Simulation summary

Q: What does HSE06 on r2SCAN geometries give for a Zn atom (neighbours O at 2.03, 2.06, 2.11 and 2.28 Å; H at 1.65 Å; nearest metal Zn at 2.80 Å; 1.65 Å from the defect) at an O vacancy holding one H (charge -1; as H on metal; the missing O was bonded to 4 Zn; nearest metals Zn at 1.7 Å, Zn at 1.8 Å, Zn at 2.3 Å, Zn at 3.2 Å and Zn at 3.4 Å) in a-InZnO (In:Zn = 1:2) (remark: such values missed their lab check; a learned potential made the glass; it may ionize in a larger cell; metals trap two of the electrons, and in HSE06 such forms are almost never as stable as charge +1; includes a lasting rearrangement of the glass)?
A: The ⁶⁷Zn C_Q is -17.0 MHz and the EFG tensor asymmetry is 0.43.

Q: What does HISS + transition-state theory with r2SCAN prefactors give for an O vacancy in amorphous In-Ga-Zn oxide (In:Ga:Zn = 1:1:4) (156-atom sample no. 4) (remark: a learned potential made the glass; not checked against measurements; corrected for the glass's own relaxation)?
A: The log10 of the defect diffusivity in cm²/s, charge +2, 100 °C is -21.7, the log10 of the defect diffusivity in cm²/s, charge +2, 200 °C is -17.4, the log10 of the defect diffusivity in cm²/s, charge +2, 300 °C is -14.6 and the log10 of the defect diffusivity in cm²/s, charge +2, 400 °C is -12.6.

Task: estimate the HSE06 on r2SCAN geometries result for an O atom (neighbours Ga at 1.86 Å (which has 4 O), Ga at 1.92 Å (3 O), Ga at 1.98 Å (5 O); 2.4 Å from the defect) at an O vacancy (charge 0; the missing O was bonded to 1 In and 2 Ga; nearest metals In at 1.4 Å, Ga at 1.5 Å, Ga at 2.5 Å, In at 3.4 Å and Ga at 3.6 Å) in a-InGaO (In:Ga = 1:5) (remark: such values missed their lab check; a learned potential made the glass).
Answer: ¹⁷O quadrupole coupling C_Q (eQV_zz/h) 6.01 MHz and EFG tensor asymmetry 0.42

Task: estimate the rev-vdW-DF2//r2SCAN+rVV10 result for the reaction Hf(OH)4* → Hf vacancy + Hf(OH)4(g) at a top Hf atom (originally bonded to 6 F; already out on the surface, 6.3 Å from its lattice site) on fluorinated (-111)-oriented slab of monoclinic HfO2 with 18.3 × 10¹⁴ fluorine atoms per cm² (in a rebuilt form of the surface, 1.31 nm² cell) (remark: not checked against measurements; a state is an ion pair, not a neutral adsorbed molecule; a state may be metastable; includes a rearrangement of the surface; the surface has many rebuilt forms, and lower ones may exist; the surface is metastable, as it has a lower form).
Answer: etch product desorption energy 3.40 eV

Q: What does DFT (r2SCAN) give for monoclinic (P21/c) HfO2 with Al on 12.5% of the cation sites and Mo on 6.25% of the cation sites (stress-free, one quasi-random Hf26Al4Mo2O64 cell) (remark: not checked against measurements)?
A: The shortest pseudocubic lattice parameter is 5.068 Å, the pseudocubic lattice parameter bpc, with apc ≤ bpc ≤ cpc is 5.086 Å and the max(apc, bpc, cpc) is 5.316 Å.

Q: What does rev-vdW-DF2 give for the band of the bend of CH bonded to two C and Ru (mixed with the C-C stretch of CH bonded to two C and Ru; twist of CH2 bonded to two C; the 2nd highest in wavenumber of 5 such; 4 modes per cell) at the reacting site after the step Ru(EtCp)2 → C14H17Ru* + H* (Ru(EtCp)2 dissociates at a C-H bond of an ethyl's CH3) on clean Ir(111) (1.0 nm² cell) (remark: not checked against measurements; the product may have lower forms)?
A: The IIR per cell (E ⊥ surface) is 1.2 km/mol.

Task: estimate the RPBE ΔSCF on r2SCAN+rVV10 geometries result for a C atom (bonded to 3 H and C; one of 2 alike) of intact adsorbed AlMe2(OiPr) on clean W(110) (coverage 0.88 per nm²) (remark: its lab check passed, but had no case like this; at best metastable, as a reacted form is lower).
Answer: C 1s core-level binding energy (CLBE, Fermi-level reference, aligned to one measured peak) 284.81 eV

Task: estimate the ωB97M-V//ωB97X-D3(BJ) result for the gas-phase ion-pair formation e⁻ + Pt(OH)(Me-amd) → Pt(OH)⁻ + Me-amd⁺ (rearranged) + e⁻ (Me-amd: N,N'-dimethylacetamidinato) (remark: not checked against measurements).
Answer: thermodynamic threshold energy at 0 K 10.26 eV

Task: estimate the DFT (r2SCAN) result for Ga on the Zn site in ordered ZnSe0.25S0.75 (P-43m, #215) (an ordered alloy).
Answer: N_unpaired (q = +1) 0.0, N_unpaired (q = 0) 1 and N_unpaired (q = -1) 0.0

Task: estimate the r2SCAN+rVV10//rev-vdW-DF2 result for the reaction Ni(tmeda)Cl2* → NiCl2* + tmeda* on Ni(111) (tmeda: tetramethylethylenediamine) (remark: this method puts whole depositions too far uphill; may be bound too weakly, as this method favours another spin).
Answer: surface reaction energy ΔE, each adsorbate in its own cell -0.29 eV

Task: estimate the LAK on r2SCAN geometries result for a Zn atom (bonded to 4 O; 3.56 Å from the defect) at an O vacancy (charge +2; the missing O was bonded to 2 In and 1 Ga; nearest metals In at 2.2 Å, Ga at 2.8 Å, In at 3.0 Å, Zn at 3.2 Å and Ga at 3.3 Å) in a-In–Ga–Zn–O with cation ratio In:Ga:Zn = 1:3:2 (remark: such values missed their lab check; a learned potential made the glass).
Answer: ⁶⁷Zn C_Q 22.8 MHz

Q: What does HSE06 on r2SCAN geometries give for an O atom (bonded to 4 Zn; 2.50 Å from the defect) at interstitial H (charge +1; as a hydroxyl; nearest metals Zn at 2.2 Å, Zn at 2.4 Å, Zn at 2.4 Å, Zn at 2.7 Å and In at 2.7 Å) in a-InZnO (In:Zn = 1:5) (remark: such values missed their lab check; a learned potential made the glass; includes a lasting rearrangement of the glass)?
A: The ¹⁷O quadrupole coupling C_Q (eQV_zz/h) is 2.61 MHz.

Q: What does rev-vdW-DF2 give for a 5-atom iron nucleus on the clean GaN(10-10) surface (lowest form found, unreacted with the surface) (remark: the same calculation in r2SCAN+rVV10 missed its lab check; the intact adatom is only metastable; rests on an intact structure that is metastable against reacting with the surface)?
A: The energy required to detach a single atom from the cluster onto the bare surface as an isolated adatom is 1.68 eV.

Task: estimate the RPBE//rev-vdW-DF2 result for Si2Cl6* → 2 SiCl3* over Si-precovered, Si-terminated NbSi2(10-12) at an extra Si density of 13.7 nm⁻² (1.53 nm² cell) (remark: the layer has a lower arrangement that the search missed; DFT didn't follow the whole path).
Answer: TS energy vs. gas-phase reactant 1.34 eV

Task: estimate the r2SCAN+rVV10//rev-vdW-DF2 result for the dissociation of adsorbed Al(CH3)2Cl into adsorbed Al(CH3)Cl and CH3 on the Al-terminated RuAl(100) surface precovered with 14.9 aluminum atoms per nm² (1.07 nm² cell) (remark: the same calculation in rev-vdW-DF2 missed its lab check on clean surfaces' barriers; the barrier may be too high, as the path starts above the reactants' lowest state; the layer is metastable; no saddle was found on the path).
Answer: maximum energy along the proposed reaction path, relative to the adsorbed reactant 0.27 eV, apparent barrier along the proposed path, referenced to the gas-phase reactant -1.14 eV and shift in the gas-referenced energy maximum of the proposed path relative to the clean surface -0.38 eV

Q: What does hybrid DFT (HSE06) give for oxygen interstitial defect in amorphous In-Ga-Zn oxide of metal composition In:Ga:Zn = 1:1:2 (at a site where it rests at charge 0 as a peroxide ion, with O bonded to Ga at 1.97 Å, Ga at 2.05 Å, and O bonded to Ga at 1.92 Å, Zn at 1.95 Å, Fermi level at the conduction band minimum, against ½O2) (remark: a learned potential made the glass; not checked against measurements, and a related check on crystals missed; one site in one model; includes a lasting rearrangement of the glass)?
A: The E_form, charge state -2 is -1.03 eV.